First-principles data

When the gas-phase dissociation MnCp(CO)(N2) → MnCp(N2) + CO is calculated with B2GP-PLYP-D3(BJ)//ωB97X-D3(BJ) (remark: not checked against measurements; a ground state's spin is unsure; spin-contaminated), the bond dissociation energy at 0 K is 1.36 eV.
When Mo at the Ga position in GaN (charge +1, spin 1, about C3v symmetry, nucleus: Mo with 4 N at 1.97 to 2.02 Å, part of the defect and with the most spin) is calculated with PBEsol on HSE06 geometries (remark: not checked against measurements), the ⁹⁵Mo quadrupolar coupling constant C_Q is -0.54 MHz.
We ran BEEF-vdW + harmonic transition-state theory on rescaled rev-vdW-DF2 geometries and vibrations on H ingress at the Si-terminated (021) face of ZrSi2 (axes c < a < b, 1.6 H atoms/nm², from its most stable site up to 2.58 Å deep to that 2.58 to 5.16 Å deep, no tunneling) (remark: not checked against measurements) and found that its common logarithm of the first-order rate constant (s⁻¹) at 200 °C is 7.6, its common logarithm of the first-order rate constant (s⁻¹) at 300 °C is 8.6 and its common logarithm of the first-order rate constant (s⁻¹) at 400 °C is 9.3.
We ran rev-vdW-DF2 on CH3CH2OH* on Pt(111) and found that its shortest adsorbate-to-substrate O–Pt bond distance is 2.32 angstrom, its d_max(C-H) within the adsorbate is 1.11 angstrom, its d_C–C of the adsorbed species is 1.51 angstrom, its C-O bond length of the adsorbed species is 1.46 angstrom and its O-H bond length of the adsorbed species is 0.98 angstrom.
We ran DFT-r2SCAN on an O vacancy near the interface of La-doped HfO2/SiO2 on Si(001) (1.0 Å into the amorphous HfO2 from interface 2, the first interface of SiO2 with HfO2, total charge +1, reaction: H in the O vacancy → the vacancy + H on a nearby anion) (remark: one path at one site in one model; only H's modes are counted; not checked against measurements) and found that its ΔE_ZPE‡ (forward, H) is -0.084 eV, its ZPE(TS) − ZPE(initial state), D isotope is -0.059 eV, its change in reverse barrier height due to zero-point energy, H case is -0.145 eV, its change in reverse barrier height due to zero-point energy, D case is -0.102 eV, its ZPE correction to the reaction energy (H) is 0.061 eV and its zero-point vibrational energy (ZPVE) correction to the energy of reaction, deuterium case is 0.043 eV.
We ran DFT-r2SCAN on a Zn atom (bonded to 4 O; 3.10 Å from the defect) at an O vacancy holding two H (charge +2; as one H on metal and a hydroxyl; the missing O was bonded to 1 Ga and 3 Zn; nearest metals Ga at 1.8 Å, Zn at 1.9 Å, Zn at 2.5 Å, Ga at 3.2 Å and Zn at 3.2 Å) in amorphous Ga-Zn-O with Ga:Zn = 1:5 (remark: such values missed their lab check; a learned potential made the glass) and found that its ⁶⁷Zn quadrupole coupling constant (C_Q) is 34.8 MHz and its η_Q is 0.33.
When CH3CCHCCH3* dissociation to CH3CCHCCH2* + H* on the CoSi2(110) surface exposing both Co and Si is calculated with harmonic transition-state theory on RPBE//rev-vdW-DF2, the log₁₀ of the forward rate constant k_f (s⁻¹) at 200 °C is 0.8, the log₁₀ of the forward rate constant k_f (s⁻¹) at 300 °C is 2.9, the log₁₀ of the forward rate constant k_f (s⁻¹) at 400 °C is 4.3 and the log10(k_rev/s⁻¹) at 300 °C, per site at unit coverages is 6.3.
We ran RPBE//r2SCAN+rVV10 on the reaction O-AlMe2* + H2O2 → O-AlMe(OOH)* + CH4 (co-reactant's ligand exchange; following O-H* + AlMe3 → O-AlMe2* + CH4; the grafted Al is bonded to one O and one OH of the surface) on (101) surface of α-cristobalite SiO2 with 4.9 Q³ silanols per nm² (1.63 nm² cell) (remark: not checked against measurements) and found that its pre-reaction adsorption energy (negative = energetically favorable) is -0.33 eV, its E(separated products) − E(separated reactants) is -1.41 eV, its reaction energy from separated reactants to separated products at the most favorable site found is -1.61 eV and its reaction energy from isolated reactants to adsorbed products (before desorption) is -0.94 eV.
When Na on Mo's site in MoC (P-6m2) (rich limits set by the pure elements or spontaneous vacancies, ignoring other compounds) is calculated with DFT-r2SCAN (remark: not checked against measurements), the dissolution energy of Na from bulk Na (Mo-rich) is 5.75 eV and the dissolution energy of Na from bulk Na (C-rich) is 5.32 eV.
When a C atom (bonded to H, C and 2 Co) of intact adsorbed dicobalt hexacarbonyl tert-butylacetylene on distorted, bare (100) slab of cubic TaN (coverage 0.65 per nm²) is calculated with r2SCAN ΔSCF on r2SCAN+rVV10 geometries (remark: its lab check passed, but had no case like this; the thin slab distorts; the surface is metastable, as it has a lower form; a lower magnetic state wasn't used; partly dissociated, with a bond stretched by over 18%; the slab is probably too thin, so it may be 0.4 eV off), the BE(C 1s) relative to the Fermi edge with single-line experimental calibration is 283.60 eV.
When W at the Al position in alpha-Al2O3 (R-3c) (net spin 0 μB at charge +3 and 1 μB at charge +2) is calculated with DFT-HSE06 (remark: a lower state was found; such values missed their lab check), the E(q = +3, R_eq of q = +2) − E(q = +3, R_eq of q = +3) is 1.22 eV, the electron–phonon coupling strength (Huang–Rhys factor) in charge state +3, from the geometry of charge state +2 is 15, the effective vibrational quantum ħΩ at charge +3 along the generalized coordinate Q between charge states +3 and +2 is 70 meV, the E(q = +2, R_eq of q = +3) − E(q = +2, R_eq of q = +2) is 1.23 eV, the electron–phonon coupling strength (Huang–Rhys factor) in charge state +2, from the geometry of charge state +3 is 16 and the effective vibrational quantum ħΩ at charge +2 along the generalized coordinate Q between charge states +3 and +2 is 69 meV.
When a vacuum-separated Hf0.5Zr0.5O2 (101) slab containing 8 cation planes and constructed from the non-centrosymmetric orthorhombic structure (space group Pca2_1) (polar axis c, Hf and Zr in alternate planes, with 1 HF taken up on each face per 37 Å² cell) is calculated with r2SCAN+rVV10 (remark: not checked against measurements; it may have no barrier to the lower form; only metastable), the ECoN in cation layer 1 (numbered from the positive face of the polarization) is 5.8, the ECoN in cation layer 2 (numbered from the positive face of the polarization) is 6.3, the ECoN in cation layer 3 (numbered from the positive face of the polarization) is 6.6, the ECoN in cation layer 4 (numbered from the positive face of the polarization) is 6.5, the ECoN in cation layer 5 (numbered from the positive face of the polarization) is 6.3 and the ECoN in cation layer 6 (numbered from the positive face of the polarization) is 6.5.
When an O atom (bonded to 3 In and 1 Ga; 3.33 Å from the defect) at an O vacancy holding two H (charge 0; as two H on metals; the missing O was bonded to 1 In and 2 Ga; nearest metals Ga at 2.0 Å, Ga at 2.1 Å, In at 2.4 Å, In at 2.9 Å and Ga at 3.6 Å) in amorphous In-Ga oxide (In:Ga = 2:1) is calculated with DFT-r2SCAN (remark: such values missed their lab check; a learned potential made the glass; the sign means little, as η is near 1), the NQCC C_Q for ¹⁷O is 2.86 MHz and the η_Q is 0.98.
We ran ωB97M-V//ωB97X-D3(BJ) on the gas-phase reaction Ru(C2H5)Cp(CO)2 + Si(OH)(OSiH3)3 → Ru(OSi(OSiH3)3)Cp(CO)2 + C2H6 (second reactant: a molecular model of a lone silanol; surface modeled: silica) and found that its Eckart tunneling coefficient of the highest-lying transition state at 100 °C is 1.8, its Eckart tunneling coefficient of the highest-lying transition state at 200 °C is 1.4, its Eckart tunneling coefficient of the highest-lying transition state at 300 °C is 1.3 and its Eckart tunneling coefficient of the highest-lying transition state at 400 °C is 1.2.
We ran DFT-HSE06 on the C-Be pair (C_O–Be_Ga) in monoclinic Ga2O3 (charge 0, spin 1/2, on the Ga site with 4 O at a mean 1.84 Å and the O site with 3 Ga at a mean 1.87 Å, about C1 symmetry, nucleus: Ga with 3 O at 1.83 to 1.89 Å and 1 C at 1.96 Å, 1.96 Å from the atom with the most spin) (remark: this charge is never the stable one; the isotropic part lacks core polarization) and found that its gallium-69 hyperfine parameter along the principal axis of weakest coupling is -21.5 MHz, its middle principal value of A(⁶⁹Ga) by magnitude is -51.8 MHz and its largest-magnitude principal value of the ⁶⁹Ga hyperfine tensor is -56.3 MHz.
We ran rev-vdW-DF2 on CF adsorbed on Ru(0001) precovered with 9.8 O per nm² (1.02 nm² cell) and found that its shortest adsorbate-to-substrate C–Ru bond distance is 2.01 angstrom and its C-F bond length of the adsorbed species is 1.31 angstrom.